DFT results

Imma BaAg2(011) grown on Pmn2_1 WTe2(001); r2SCAN+rVV10; work of separation per unit area: 0.841 J/m2; minimum atom–atom distance between film and substrate: 3.29 angstrom; Φ(film) − Φ(substrate): -2.34 eV